Computed values

isolated Cu_ad on Ti(0001) (biaxial tension, ε = 3%); GGA-PBEsol; shortest distance to an Ti atom at the most stable adsorption site 2.52 angstrom; adatom height at the lowest-energy site, relative to the outermost atom of the clean surface 1.78 angstrom; magnitude of the Hirshfeld atomic spin population N↑ − N↓ of the adatom at the minimum-energy site 0.03 μ_B